Simulation summary

| Crystal | Space group | Case | Functional | Result |
|---|---|---|---|---|
| AlV2ScO6 | R3 | neutral H at an interstitial site, supercell size: 40 atoms | DFT-r2SCAN | spin polarisation near the Fermi level 100 %; total magnetization of the cell 17 μB; maximum local spin moment 1.827 μB |
| Al2NiSc | - | slab cut parallel to the (001) plane, ≈13 Å thick, Al → Sn substitution at the outermost Al sites | SCAN+rVV10 | E_vac − EF 4.65 eV |
| V3WSe8 | - | two-dimensional (2D) nanosheet | HSE12s | maximum local spin moment 1.551 μB |
| PtCoMo6 | P4/mmm | neutral antisite Co on the Mo sublattice (next to 2 Co, 8 Mo and 2 Pt), supercell size: 32 atoms | DFT-PBEsol | DOS within ~0.4 eV of EF 1.002 states/eV per atom |